DFT results

## InAs:Mg (F-43m, N_Mg = 2.8×10²⁰ cm⁻³, 1.56% of In sites), periodic array of neutral dopants, at the undoped r2SCAN+rVV10 lattice, no spin-orbit coupling
TASK on r²SCAN geometries results
remark: not checked against measurements
Fermi level depth below the valence band maximum (undoped host, rigid-band approximation, same hole concentration): 0.119 eV
DOS at the Fermi level in the rigid-band approximation (undoped host, same hole density): 3.6e+21 per eV per cm³

## adsorbed NH2 on clean NiAl(110), coverage 1.08 per nm², intact
RPBE results
remark: the same calculation in r2SCAN+rVV10 missed its lab check
adsorption energy, defined as E(adsorbate/surface) − E(surface) − E(free adsorbate): -2.49 eV

## gas-phase dissociation HfCl2(NMe2) → HfCl2 + NMe2
r²SCAN-D4//ωB97X-D3(BJ) results
remark: not checked against measurements
BDE(0 K): 4.16 eV

## beta-Ga2O3, V_Ga-V_O complex, in its lowest form at each charge
DD-r²SCAN results
remark: the supercell may bias an open shell's anisotropy; not checked against measurements
slope of the defect formation energy versus biaxial strain in the (001) plane (tensile positive) for charge state 0: 146 meV/%
strain coefficient of the formation energy for uniaxial stress along [100], tension positive, charge state q = 0: 26 meV/%

## β-Si3N4(0001) with 6.0 NH2 per nm² and 6.0 NH per nm², after exchanging 0.7 NH2 per nm² for F, reaction NH2(surface) + HF(g) → F(surface) + NH3(g), 1.50 nm² cell
RPBE//r²SCAN+rVV10 results
remark: not checked against measurements
mean energy of reaction for building up this coverage from zero: -1.14 eV

## gaseous (CF3)2CHOH, name: hexafluoroisopropanol
ωB97M-V//ωB97X-D3(BJ) results
ionisation energy (vertical): 12.15 eV
first adiabatic ionization energy: 11.33 eV

## V_O near the a-SiO2/a-InGaZnO4 interface, 2.2 Å into the amorphous InGaZnO4 from interface 2, at a site bonded to 1 Ga + 2 Zn
r2SCAN results
remark: one site in one model; one charge is only metastable; the glass itself may hold the carrier; the defect moves or rebonds away from this site; not converged with the cell's size; an unsure charge correction; a lower structure may be missing; the same calculation in HSE06 missed its lab check
+2/+1 CTL referenced to the VBM of amorphous InGaZnO4: 2.16 eV
+2/0 CTL referenced to the VBM of amorphous InGaZnO4: 1.66 eV

## gas-phase dissociative ionization e⁻ + GeCl3(StBu) → GeCl3⁺ + StBu + 2 e⁻
PBE0-D3(BJ)//ωB97X-D3(BJ) results
remark: not checked against measurements
thermodynamic threshold (T = 0 K): 11.56 eV

## Ga0.75Sc0.25N, layered hexagonal, buckling suppressed by constraint, Al dopant on 8.33% of cation sites, stress-free, one quasi-random Ga32Sc12Al4N48 cell
HSE06 on r²SCAN+rVV10 geometries results
remark: not checked against measurements
ΔEv relative to wurtzite (anion alignment): 0.86 eV
conduction-band offset relative to the wurtzite phase, aligned at the anions: -0.04 eV

## clean C54 TiSi2(001) surface, surface Ti atom (bonded to 8 Si, and to I of the adsorbate; 0.1 Å above the adsorbate-free surface's top heavy atom; one of 2 alike) beside intact adsorbed HfI4, coverage 0.64 per nm²
PBEsol ΔSCF on r²SCAN+rVV10 geometries results
remark: its lab check passed, but had no case like this; the thin slab distorts; the surface is metastable, as it has a lower form; its calibration, in a metal, may not carry over
Ti 2p3/2 binding energy (referenced to the Fermi level, calibrated to one measured line): 453.92 eV

## a shorted capacitor of polar (Pca21) Hf0.5Zr0.5O2 (111) between Ru(0001) electrodes, 6 cation planes thick, ordered alloy, hcp Ru strained to fit the film, abrupt single-domain model, polarization counted from cubic fluorite, with 1/2 O removed and 1/2 N added for each outermost cation at its top interface, polarized away from the top interface
RPBE on r²SCAN+rVV10 geometries results
remark: not checked against measurements; includes any change in the interface's reconstruction
energy change from the stoichiometric interface (relative to O2 and N2 at 0 K, uncorrected): 2.34 eV per O replaced

## surface reaction C2H5(a) → C2H4(a) + H(a) on the Si termination of TiSi(210) (unit cell axes b < c < a)
optB88-vdW//rev-vdW-DF2 results
remark: not checked against measurements
reaction energy relative to isolated adsorbed species, without coadsorbate interactions: 0.34 eV

## a-InGaZnO4 model prepared by cooling at 3 K/ps, Zn atom (neighbours O at 1.96, 1.96, 2.00, 2.14 and 2.34 Å; nearest metal Ga at 2.80 Å; 3.02 Å from the defect) at interstitial H (charge +1; as a hydroxyl; nearest metals Zn at 2.4 Å, In at 2.7 Å, Zn at 2.9 Å, Ga at 3.0 Å and Zn at 3.0 Å)
HSE06 on r²SCAN geometries results
remark: such values missed their lab check; a learned potential made the glass; includes a lasting rearrangement of the glass; the sign means little, as η is near 1
⁶⁷Zn quadrupole coupling C_Q (eQV_zz/h): -21.3 MHz
η (EFG): 0.91

## PF2 adsorbed on Si-terminated tetragonal MoSi2(112)
rev-vdW-DF2 results
total net Bader charge summed over the adsorbate atoms: -0.36 e
ΔΦ upon adsorption (1 adsorbate per 1.24 nm²): 0.31 eV
highest harmonic vibrational frequency of the adsorbate: 744 cm⁻¹

## gas-phase dissociative electron attachment e⁻ + PhNO2 → C6H4NO2⁻ (SMILES O=[N+]([O-])c1[c]cccc1) + H, parent molecule: nitrobenzene
CCSD(T)//ωB97X-D3(BJ) results
remark: not checked against measurements
thermodynamic threshold (T = 0 K): 2.83 eV

## amorphous ternary oxide containing indium and gallium in a mole ratio of 1 to 2, O atom (bonded to 1 In and 3 Ga; to 1 In and 2 Ga without the defect; 3.09 Å from the defect) at an O vacancy (charge 0; the missing O was bonded to 2 In and 2 Ga; nearest metals Ga at 1.8 Å, In at 1.8 Å, Ga at 2.2 Å, In at 2.8 Å and Ga at 3.5 Å)
r2SCAN results
remark: not checked against measurements; a learned potential made the glass; includes a lasting rearrangement of the glass; with the core hole its sign may differ
initial-state ΔBE(O 1s) vs. the O mean in the defect-free film: -0.23 eV
initial-state O 1s core-level binding energy shift relative to the same atom in the defect-free structure: -0.20 eV

## Ni on Nb(110) in pseudomorphic registry, 1 monolayer
r²SCAN+rVV10 results
work function: 4.20 eV
minimum first-layer–substrate Nb distance: 2.46 Å
average Bader charge of the first-layer atoms: -0.43 e
layer-resolved Hirshfeld spin moment per atom of the top layer, absolute value: 0.00 μ_B
top-layer d-band center, εd − EF: -1.24 eV

## P21/c ZrO2 with 3.12% of the cations replaced by Ca, charge-balanced by O vacancies at 1.56% site concentration, stress-free, one quasi-random Zr31CaO63 cell
r2SCAN results
remark: not checked against measurements
⟨ε∞⟩: 4.78

## unimolecular decomposition of WO2Br2(g) to WO2Br(g) and Br(g)
ωB97M-V//ωB97X-D3(BJ) results
remark: not checked against measurements
BDE(0 K): 3.82 eV

## Si [#227], under a constant hydrostatic pressure of 8 GPa, in shear on (111) along [11-2], other stresses relaxed, stress and strain counted from the hydrostatic state
r2SCAN results
enthalpy per atom relative to the unsheared state at a shear strain of 1.4%: 0.7 meV/atom
enthalpy per atom relative to the unsheared state at a shear strain of 3.5%: 4.3 meV/atom
enthalpy per atom relative to the unsheared state at a shear strain of 7%: 16.5 meV/atom
enthalpy per atom relative to the unsheared state at a shear strain of 10.5%: 35.5 meV/atom
enthalpy per atom relative to the unsheared state at a shear strain of 14%: 59.6 meV/atom
enthalpy per atom relative to the unsheared state at a shear strain of 17.5%: 87.2 meV/atom

## layer of O adatoms on the (110) surface of CoSi2 with mixed Co-Si termination, 1.21 nm² cell
optB88-vdW//rev-vdW-DF2 results
remark: not checked against measurements; the surface itself rearranges; at best metastable in rev-vdW-DF2; may be far too high, as forms that rebuild the surface were set aside
mean formation energy per adsorbate at 17.3 per nm², against O2(g): -3.51 eV

## splitting of the Ge–H bond in GeH(GeH3)2–H (a cluster mimicking Ge) by molecular water under aqueous conditions, 2 further explicit waters, in pure water, direct path with no adduct
LC-ωPBE-D3(BJ)/SMD//B3LYP-D4 results
remark: this method missed its lab check; ωB97M-V's barriers for Ge and SiGe are far above those from measured etch rates
overall free-energy barrier ΔG‡ (25 °C, largest climb from the reactants or any earlier minimum): 217.1 kJ/mol
per-bond log10 TST rate (rate in s⁻¹) in water alone at T = 25 °C: -25.2

## a-InGaZnO (In:Ga:Zn = 1:3:2), O atom (bonded to 2 In and 2 Ga; 3.93 Å from the defect) at an O vacancy (charge +2; the missing O was bonded to 2 Ga and 1 Zn; nearest metals Ga at 2.3 Å, Zn at 2.7 Å, Ga at 3.2 Å, Ga at 3.4 Å and Zn at 3.5 Å)
HSE06 on r²SCAN geometries results
remark: such values missed their lab check; a learned potential made the glass
¹⁷O QCC (C_Q): 3.04 MHz

## amorphous In-Ga-Zn oxide (In:Ga:Zn = 4:2:3), O atom (bonded to 2 In, 1 Ga and 1 Zn; 3.98 Å from the defect) at an O vacancy holding one H (charge +1; as H on metal; the missing O was bonded to 2 In and 1 Ga; nearest metals Ga at 1.6 Å, In at 2.1 Å, In at 2.9 Å, In at 3.1 Å and Ga at 3.2 Å)
r2SCAN results
remark: not checked against measurements; a learned potential made the glass; without the cell's charged background, about 0.2 eV higher per unit of positive charge; with the core hole its sign may differ
initial-state ΔBE(O 1s) vs. the O mean in the defect-free film: -0.15 eV
initial-state O 1s core-level binding energy shift relative to the same atom in the defect-free structure: -0.08 eV

## gas-phase ligand exchange Pt(MeCp)(CH3)3 + AlCl3 → Pt(CH3)3Cl + Al(MeCp)Cl2
ωB97X-D3(BJ) results
distance between the newly bonded Pt and Cl atoms in the first product: 2.33 Å
Pt–Cl Mayer bond order in the first product (new bond): 0.75
net atomic charge of Pt in the first product by Hirshfeld partitioning: 0.52 e
newly formed Al–C bond distance in product 2: 2.19 Å
second-product Mayer bond order for the newly created Al–C bond: 2.15
Hirshfeld charge on Al in the second product: 0.46 e

## gas-phase dissociative ionization e⁻ + MoO2Cl(NEtMe) → MoO2Cl + NEtMe⁺ (rearranged) + 2 e⁻
PBE0-D3(BJ)//ωB97X-D3(BJ) results
remark: not checked against measurements
thermodynamic threshold (T = 0 K): 8.88 eV

## amorphous Hf2Si2O5N2, reaction Si-N + NH3 → Si-NH2 + H-N of one molecule with one Si-N bond, at one 1.7 Å bond picked as typical, with the attacked Si bonded to 2 O and 2 N, and the leaving N to 3 Si at angles of 122° and 123° to the bond, at the transition state
r²SCAN+rVV10 results
remark: a learned potential made the glass; the attacked bond doesn't fully break; a higher saddle may lie on the way
separation between the Si under attack and the departing N: 1.83 Å
d(Si–N) between the attacked atom and the N from the molecule: 1.88 Å
separation between the incoming molecule's N and the transferred H: 1.64 Å
interatomic distance between the departing N and the migrating H: 1.12 Å

## Sc-terminated ScSi(010) surface with one Sc atom at 2.6 Å depth replaced by Br, axes c < a < b, Br relaxes off the site
rev-vdW-DF2 results
remark: this method missed its lab check on pure metals; run without spin, though it may be magnetic; reference state: run without spin, though it may be magnetic; reference state: metastable, as a structure with a displaced host atom lies lower
E_segr from a like site at 4.8 Å depth to this site (negative if exothermic): 0.06 eV

## gaseous RuI(CO), name: carbonyliodoruthenium
PBE0-D3(BJ)//ωB97X-D3(BJ) results
remark: not checked against measurements; probably a little low, as the bonds to iodine come out too short
VDE of the anion: 2.76 eV

## a-InGaZnO (In:Ga:Zn = 3:1:1), O atom (bonded to 2 In, 1 Ga and 1 Zn at 1.98 to 2.31 Å), defect-free, quenched sample 2
r2SCAN results
remark: such values missed their lab check; a learned potential made the glass
¹⁷O QCC (C_Q): 3.76 MHz
η (EFG): 0.15

## w-GaN:(Mg,O) with Mg substituting 4.17% of cations and O substituting 4.17% of anions, stress-free, one quasi-random Ga46Mg2N46O2 cell, uniform polarization reversal through the layered hexagonal structure
r2SCAN results
remark: not checked against measurements
ΔEsw (switching barrier): 451.5 meV per formula unit
reaction energy of polarization switching, E_final − E_initial, without dopant rearrangement: 0.4 meV per formula unit

## GaN (wurtzite), Ca content 8.33% and Hf content 8.33% of cation sites, stress-free, one quasi-random Ga40Ca4Hf4N48 cell
HSE06 results
remark: not checked against measurements
√(C33^D/ρ): 7.08 km s⁻¹